ordered Mg₀.₅Zn₀.₅Pd₃ in P4/mmm
functional: DFT (r2SCAN)
mean Bader charge (Mg): 1.62 e
mean Bader charge (Pd): -0.37 e
mean Bader charge (Zn): 0.58 e